Simulation summary

a Fe2Al9(10-2) slab (P21/c, no. 14) was studied in r2SCAN, where its vacuum work function equals 4.13 eV.

Rb2AlH2F3 (Cmmm, no. 65) was studied in HSE06, where its calculated smallest direct band-gap energy Eg,dir equals 5.75 eV.

Within HSE06, Cd6RhO8 (Fm-3m, no. 225) is found to have a calculated energy gap of 0.94 eV.

In2SiS3 (P-1) was studied in r2SCAN+rVV10, where its formation enthalpy equals -0.57 eV/atom.

Within AMSET without the carriers' screening of phonons (r2SCAN's bands fitted to HSE06's, with spin-orbit coupling), In4Se3 (tetraindium triselenide) (Pnnm, no. 58) is found to have a hole mobility at 600 K (AMSET) of 39 cm² V⁻¹ s⁻¹, an AMSET-calculated p-type power factor maximized over carrier concentration at 600 K of 3.6 μW/(cm K²), an AMSET-predicted Seebeck coefficient α at nh = 10¹⁹ cm⁻³ and T = 600 K of 241 μV K⁻¹, a ZT_max (p-type, T = 600 K, κph assumed) of 0.20, a hole mobility μh at 600 K along the second-highest-mobility axis (AMSET) of 23 cm² V⁻¹ s⁻¹ and a Fröhlich scattering rate for holes in the pristine material at 600 K of 134.6 per ps.

Within r2SCAN, ScTi4N5 (C2/m, no. 12) is found to have a V/N of 9.8 A^3/atom.

Within r2SCAN+rVV10, CsAgTe2 (C2/m, no. 12) is found to have a bulk elastic modulus of 20 GPa.

Within Meep, on r2SCAN, Y6Ir2O (C2/m, no. 12) is found to have a wire grid polarizer contrast ratio at 365 nm of 23.1 dB and a WGP transmission T (λ = 365 nm) of 65 %.